When a-Hf0.52Zr0.37Al0.11O1.945 is calculated with r²SCAN with HSE06's shift (remark: a learned potential made the glass), the computed Tauc bandgap E_g is 5.285 eV and the refractive index at a wavelength of 633 nm is 2.104.
When a-Hf0.92Sr0.08O1.92 is calculated with r²SCAN with HSE06's shift (remark: a learned potential made the glass), the computed Tauc bandgap E_g is 5.507 eV and the refractive index at a wavelength of 633 nm is 2.047.
We ran r²SCAN with HSE06's shift on amorphous tantalum titanium zirconium silicon oxide (Ti/(Ta+Ti+Zr+Si) = 0.13, Zr/(Ta+Ti+Zr+Si) = 0.12, Si/(Ta+Ti+Zr+Si) = 0.11) (remark: a learned potential made the glass) and found that its computed Tauc bandgap E_g is 4.494 eV and its refractive index at a wavelength of 633 nm is 2.073.
We ran r²SCAN with HSE06's shift on amorphous Si69B20Zn11 oxide (remark: a learned potential made the glass) and found that its computed Tauc bandgap E_g is 6.186 eV and its refractive index at a wavelength of 633 nm is 1.482.